Simulation summary

unsupported (001) thin film of I41/amd anatase TiO2 with a thickness of 6 metal-atom layers, 2×2 cell, with 1 × (O replaced by 2 Cl) on each face per 57 Å² cell | r2SCAN+rVV10 (remark: not checked against measurements) | average surface M–O_3c bond length 1.95 angstrom | average Bader charge of surface O_3c -1.19 e
Ni_ad on free-standing ML GaS | r2SCAN+rVV10 (remark: the same atoms are lower as another defect; an unsure charge correction; such values missed their lab check) | double acceptor level (−2/−1) above E_v 3.25 eV | double acceptor level (−2/−1) below E_c -0.44 eV | CTL (-1/-2) w.r.t. vacuum -3.24 eV
B1/fcc heterointerface with TiN(001) ∥ Ir(111), stack order bottom → top, 11:16 coincidence-lattice match, strained by at most 1.8%, twist angle 4° between consecutive crystals' close-packed rows | PBEsol + Landauer transport (remark: the same calculation in r2SCAN missed its lab check on sharp joins of pure metals; an idealized interface; a lower structure may exist) | area-normalized resistance 2.79 fΩ m² | average reflection probability for electrons incident from the lower TiN 74.3 % | mean reflection coefficient for electrons arriving from the top Ir layer 85.2 % | Landauer conductance per unit area 0.2863 ×10¹⁵ S/m²
amorphous Si3N4 film surface with NH2 and NH site densities of 4.3 and 4.3 nm⁻², respectively, MoCl5 adsorbed on a full inhibitor layer of trichloro(propyl)silane (bound by Si(nPr)Cl3 + H* → SiC3H7Cl2* + HCl; 2.6 per nm²), 1.16 nm² supercell | optB88-vdW//r2SCAN+rVV10 (remark: not checked against measurements; one patch of a glass that a learned potential made; the slab has a lower form) | molecular adsorption energy (negative if bound) -0.95 eV